DFT results

Calculations on Ba2Au2Zn (C2/m) (+1.6% biaxial strain in the (001) plane, other dimensions held) with r²SCAN yield a mean distance to the nearest neighbour of 2.970 Å, a shortest distance from Ba to its first shell of neighbours of 3.359 Å and a longest distance from Ba to its first shell of neighbours of 3.634 Å.
With r²SCAN, we obtain for W5Mo7 (P2/m) (+2% biaxial strain in the (001) plane, other dimensions held) a mean distance to the nearest neighbour of 2.743 Å, a shortest distance from Mo to its first shell of neighbours of 2.741 Å and a longest distance from Mo to its first shell of neighbours of 2.795 Å.
With r²SCAN, we obtain for RuIn<sub>2</sub> (I4/mcm, no. 140) (cell parameters taken from RuSn<sub>2</sub>) a mean distance to the nearest neighbour of 2.692 Å and a mean distance from the In site to its 15 nearest neighbours of 3.301 Å.
Calculations on Cu<sub>2</sub>NiO<sub>2</sub> (C2/c, no. 15) (collinear uudd ordering) with GGA-PBEsol yield a mean distance to the nearest neighbour of 1.849 Å.
Calculations on Mn<sub>2</sub>Ga<sub>2</sub>S<sub>5</sub> (P6<sub>3</sub>/mmc, no. 194) (cell parameters taken from Co<sub>2</sub>Ga<sub>2</sub>S<sub>5</sub>) with r2SCAN+rVV10 yield a mean distance to the nearest neighbour of 2.282 Å and a mean distance from the Mn site to its 7 nearest neighbours of 2.556 Å.
With r²SCAN, we obtain for Ba2RuCdN (P4/mmm) (on the lattice of Ba2RuZnN) a mean distance to the nearest neighbour of 2.602 Å and a mean distance from the Cd site to its 22 nearest neighbours of 3.973 Å.
Calculations on Zr<sub>2</sub>TiCo<sub>2</sub>Si<sub>3</sub> (Cmc2<sub>1</sub>, no. 36) (biaxially strained by +2% in the (001) plane, cell otherwise fixed) with r²SCAN yield a mean distance to the nearest neighbour of 2.446 Å, a shortest distance from Si to its first shell of neighbours of 2.265 Å and a longest distance from Si to its first shell of neighbours of 3.037 Å.
Calculations on Rh<sub>3</sub>Co<sub>4</sub>Ni (Pm, no. 6) (+2.25% shear, axes [100] and [010]) with GGA-PBEsol yield a mean distance to the nearest neighbour of 2.453 Å, a shortest distance from Rh to its first shell of neighbours of 2.485 Å and a longest distance from Rh to its first shell of neighbours of 2.643 Å.
With HSE, we obtain for Cs<sub>2</sub>K<sub>4</sub>I<sub>5</sub>Br (Amm2, no. 38) (+5.4% shear, axes [001] and [010]) a mean distance to the nearest neighbour of 3.510 Å, a shortest distance from K to its first shell of neighbours of 3.302 Å and a longest distance from K to its first shell of neighbours of 3.974 Å.
With HSE, we obtain for chalcopyrite CuGaSe2 (I-42d) (+1.2% shear strain between [110] and [001]) a mean distance to the nearest neighbour of 2.427 Å, a shortest distance from Cu to its first shell of neighbours of 2.436 Å and a longest distance from Cu to its first shell of neighbours of 2.439 Å.
Calculations on MnTeS<sub>2</sub> (R-3m, no. 166) (biaxially strained by +2% in the (0001) plane, cell otherwise fixed) with GGA-PBEsol yield a mean distance to the nearest neighbour of 2.415 Å, a shortest distance from S to its first shell of neighbours of 2.321 Å and a longest distance from S to its first shell of neighbours of 2.321 Å.
With r²SCAN, we obtain for Ca₂RuSbO₆ (C2/m) (on the lattice of Ca2RuBiO6) a mean distance to the nearest neighbour of 2.134 Å and a mean distance from the Sb site to its 6 nearest neighbours of 2.062 Å.